DFT results

unfunctionalized MgO(100), ordered monolayer of the thiol C10H5F17S (R-SH → RS* + H*, R = 1H,1H,2H,2H-perfluorodecyl, H* on a surface anion), 3.79 molecules/nm², 2 per cell
functional: r²SCAN+rVV10 on rev-vdW-DF2 geometries
remark: not checked against measurements; protons moved, so the layer isn't quite the equation's product
reaction energy per molecule (from the uncoated surface and the gas, negative if favourable): -1.50 eV

Ge(111) terminated with one H per outermost Ge atom, etch step (*Ge)3GeCl + HF(g) → (*Ge)2GeClF + *GeH (HF breaking the Ge-Ge back bond), surface area of 1.25 nm² per cell
functional: transition-state theory on HSE06-D3(BJ)//r²SCAN+rVV10
remark: r2SCAN+rVV10 missed its lab check on barriers
log10 of the rate of crossing the barrier in s⁻¹ (from the gas at 1 Torr, per free site, 25 °C): -31.2
log10 of the rate of crossing the barrier in s⁻¹ (from the gas at 1 Torr, per free site, 250 °C): -16.6
log10 of the rate of crossing the barrier in s⁻¹ (from the gas at 1 Torr, per free site, 600 °C): -8.7
log10 of the rate constant of crossing the barrier in s⁻¹ (from the adsorbed state, 25 °C): -26.1
log10 of the rate constant of crossing the barrier in s⁻¹ (from the adsorbed state, 250 °C): -9.8

amorphous In-Ga-Zn oxide (In:Ga:Zn = 3:1:1), O atom (bonded to 2 In and 1 Zn; 3.73 Å from the defect) at an O vacancy (charge 0; the missing O was bonded to 1 In and 2 Ga; nearest metals In at 1.4 Å, Ga at 1.8 Å, Ga at 2.3 Å, In at 3.5 Å and In at 3.5 Å)
functional: LAK on r²SCAN geometries
remark: such values missed their lab check; a learned potential made the glass; it may ionize in a larger cell
quadrupole coupling C_Q of ¹⁷O: 4.90 MHz

transition state for diffusion of F into the Ru/Si-terminated CsCl-type RuSi(110) surface, fluorine coverage 1.4 nm⁻², connecting the most favorable sites at most 2.15 Å and 2.15–4.3 Å beneath the surface
functional: rev-vdW-DF2
remark: rough, as the saddle is mainly a motion of other atoms
vibrational frequency of F in the fixed host (lower of two modes across the path): 280 cm⁻¹
vibrational frequency of F in the fixed host (higher of two modes across the path): 626 cm⁻¹

amorphous SiO2 of ordinary density, built by bond switching, reaction Si-O + HBr → Si-Br + H-O of one molecule with one Si-O bond, mean over 3 typical bonds
functional: r²SCAN on r²SCAN+rVV10 geometries
remark: barely checked against measurements; the glass is a bond-switching model; probably about 0.2 eV too low, to judge by coupled cluster on molecules; at some sites the attacked bond doesn't fully break; at some sites a higher saddle may lie on the way
transition-state energy (relative to the free gas and the empty glass): 2.33 eV
activation barrier (from the molecule's lowest state beside the bond): 1.47 eV

TaN (No. 189), C trapped at a vacancy of Ta, ground-state Ta site, CN of C = 1 N, host N off-lattice
functional: DFT-r2SCAN
remark: rough, from a coarse k-mesh
relaxation volume: -0.8 Å³

monoclinic Ga<sub>2</sub>O<sub>3</sub>, zinc-sulfur pair (ZnGa–SO), charge +3, Ga position with CN 6 and d(Ga–O) = 1.94–2.08 Å, plus O position with CN 4 and d(O–Ga) = 1.87–2.07 Å
functional: DFT-r2SCAN
Bader charge of O (one atom 2.0 Å from the defect's centre): -1.28 e
Bader charge of O (one atom 2.1 Å from the defect's centre): -1.28 e
Bader charge of O (mean over 2 atoms 2.3 Å from the defect's centre): -1.29 e
Bader charge of O (one atom 2.7 Å from the defect's centre): -1.27 e
Bader charge of Ga (mean over 2 atoms 2.9 Å from the defect's centre): 1.95 e
Bader charge of O (one atom 3.0 Å from the defect's centre): -1.28 e

the aqueous cleavage of the Si-O bond of Si-OH at a corner of the cage Si4O6, whose other corners bear H (a cluster model of SiO2) by OH⁻, 3 further explicit waters, etchant at 1 mol/L, associative path
functional: ωB97M-V/SMD//B3LYP-D4
remark: this method missed its lab check
Gibbs energy of the product complex relative to the separated reactants (25 °C): -35.6 kJ/mol

SrTiO<sub>3</sub> in the cubic Pm-3m structure with 4.17% of the O atoms replaced by F (2.1×10²¹ cm⁻³), neutral dopants in a periodic supercell, undoped r2SCAN lattice parameters, without SOC
functional: HSE06 on r²SCAN geometries
remark: this method missed its lab check; forms that distort the whole host were lower
optical effective mass (undoped host with as many electrons in rigid bands): 0.729 m_e
unscreened plasma energy (undoped host with as many electrons in rigid bands): 1.99 eV

the reaction H2* + I* → HI* + H* on Mo(321) precovered with 6.3 I per nm², 1.11 nm² cell
functional: harmonic transition-state theory on RPBE//rev-vdW-DF2
remark: an adsorbed state may be short-lived; only an estimate, as no saddle converged
log10 of the forward rate constant in s⁻¹ (200 °C, per site at unit coverages): -8.7
log10 of the forward rate constant in s⁻¹ (300 °C, per site at unit coverages): -5.7
log10 of the forward rate constant in s⁻¹ (400 °C, per site at unit coverages): -3.6
log10 of the backward rate constant in s⁻¹ (300 °C, per site at unit coverages): 4.7

individual V atom on a free-standing 1H-MoSe<sub>2</sub> membrane with a hole of one Mo atom and the six Se atoms bonded to it
functional: HSE06+rVV10 on r²SCAN+rVV10 geometries
remark: the same calculation in r2SCAN+rVV10 missed its lab check; the top is a crossing of two electronic states; includes a lasting relaxation of the sheet; the empty opening is metastable
energy relative to the free atom (at the transition state for passing through): -5.13 eV
energy relative to an adatom on the pristine sheet (at the transition state for passing through): -3.53 eV

α-GaN, manganese-calcium pair (MnGa–CaGa), charge 0, spin 3/2, about Cs symmetry, nucleus: Ga with 4 N at 1.89 to 2.03 Å, 3.3 Å from the atom with the most spin, mean of 2 alike
functional: DFT-HSE06
quadrupole coupling eQVzz/h of ⁶⁹Ga: 20.1 MHz
field-gradient asymmetry η: 0.59
net spin on the atom (in its Voronoi cell): 0.009 electrons
net s spin on the atom (in its PAW sphere): 0.004 electrons
net p spin on the atom (in its PAW sphere): 0.006 electrons

zinc-blende InP, phosphorus-beryllium pair (PIn–BeIn), charge -1, Cs symmetry, local vibrational mode: the 5th highest of 13 found about its light atoms
functional: DFT-r2SCAN
remark: further local modes may be missing; the cell may be too small; may lie within the host's longitudinal optical band
harmonic wavenumber: 352 cm-1

anatase TiO<sub>2</sub>(101) without adsorbates, top Ti atom (originally bonded to 5 O) carrying 1 CH3COO (the surface has 1 H on its O atoms), surface area of 1.55 nm² per cell
functional: r²SCAN+rVV10
Bader charge of the Ti atom: 2.35 e
total Bader charge of the ligands: -0.64 e
outward displacement of the Ti atom: 0.22 Å
length of the Ti atom's shortest bond to the surface: 1.82 Å
number of the Ti atom's remaining bonds to the surface: 5

ferroelectric Pca2_1 Hf<sub>0.5</sub>Zr<sub>0.5</sub>O<sub>2</sub>(001) film sandwiched between Ta-terminated TaN(111) electrodes under short-circuit conditions, 8 cation planes thick, ordered alloy, rock-salt TaN strained to fit the film, abrupt single-domain model, polarization counted from cubic fluorite, with 1 O added for each outermost cation at its top interface
functional: RPBE on r²SCAN+rVV10 geometries
remark: not checked against measurements; an electrode reconstructed; such voltages were far off in lab checks, mostly with the wrong sign
built-in voltage (top electron barrier minus bottom, at zero displacement field): -0.53 V

zinc-blende GaP (No. 216), carbon at an interstitial site (C<sub>i</sub>), q = +1, S = 1/2, n<sub>def</sub> = 1 × 10²⁰ cm⁻³, T = 300 K, RTA solution, no scattering by free electrons or holes
functional: r²SCAN + T-matrix and Boltzmann transport
remark: this method missed its lab check on dopants that give free carriers; the defect's scattering is probably a little low; leaves out scattering by the defect's spin or reorientation
phonon frequency (below which 50% of the heat is carried): 1.4 THz
phonon mean free path (below which 50% of the heat is carried): 530 nm